Calculated properties

Crystal; Method; Remark; Result
gas-phase reaction Ti(SiH3)(OMe)3 → Ti(OMe)3 + SiH3; CCSD(T)//PBE0-D3(BJ); not checked against measurements; bond dissociation enthalpy at 298 K 208.8 kJ/mol
the gas-phase reaction ReBr3 → ReBr2 + Br; ωB97M(2)//PBE0-D3(BJ); -; bond dissociation enthalpy at 298 K 263.2 kJ/mol
gas-phase reaction HfCl3(OPh) → HfCl3 + OPh; r²SCAN-D4//PBE0-D3(BJ); not checked against measurements; bond dissociation enthalpy at 298 K 421.6 kJ/mol
gas-phase reaction MnCp(CO)2(SMe2) → MnCp(CO)2 + Me2S; ωB97M(2)//PBE0-D3(BJ); "this method missed its lab check; far from the other functionals; a ground state's spin is unsure"; bond dissociation enthalpy at 298 K 240.5 kJ/mol
the gas-phase reaction ReF5 → ReF4 + F; ωB97M-V//PBE0-D3(BJ); -; "bond dissociation enthalpy at 298 K 382.4 kJ/mol; free energy change ΔG for the reaction at 298 K, 1 bar 342 kJ/mol; free energy change ΔG for the reaction at 500 K, 1 bar 315 kJ/mol; free energy change ΔG for the reaction at 700 K, 1 bar 288 kJ/mol"
gas-phase reaction SiCl4(CO) → SiCl4 + CO; PBE0-D3(BJ); "not checked against measurements; a ligand is only loosely held"; "bond dissociation enthalpy at 298 K 2.4 kJ/mol; entropy of reaction at 298 K and 1 bar 82 J/(mol K)"
gas-phase reaction MgCp2(PMe3) → MgCp2 + PMe3; ωB97M-V//PBE0-D3(BJ); not checked against measurements; "bond dissociation enthalpy at 298 K 29.2 kJ/mol; free energy change ΔG for the reaction at 298 K, 1 bar -14 kJ/mol; free energy change ΔG for the reaction at 500 K, 1 bar -46 kJ/mol; free energy change ΔG for the reaction at 700 K, 1 bar -77 kJ/mol"
gas-phase reaction Mo(NtBu)2(OEt)2 → Mo(NtBu)2(OEt) + OEt; ωB97M-V//PBE0-D3(BJ); not checked against measurements; "bond dissociation enthalpy at 298 K 370.9 kJ/mol; free energy change ΔG for the reaction at 298 K, 1 bar 306 kJ/mol; free energy change ΔG for the reaction at 500 K, 1 bar 259 kJ/mol; free energy change ΔG for the reaction at 700 K, 1 bar 213 kJ/mol"